formula & symmetry & theory & result \\
\hline
Sr2CaP2O8 & R-3m & r2SCAN+U, at the ground state's structure & Ce(III) 5d level depth below E_C (est.) 1.27 eV \\
(11-2)-oriented BaSnAs2O8 surface & C2/m & DFT (r2SCAN) & E_surf 0.7 J m⁻² \\
zirconium tantalum carbide (ZrTa3C4) & R-3m & DFT (r2SCAN) & density ρ 12.28 g/cm^3; atomization energy per atom 8.26 eV per atom; electronic density of states at the Fermi level N(E_F) 0.276 per eV per atom \\
ordered Ga0.8Al0.2Sb & R3m & r2SCAN+rVV10 & modulus of rigidity (G) 34 GPa; E-modulus 85 GPa \\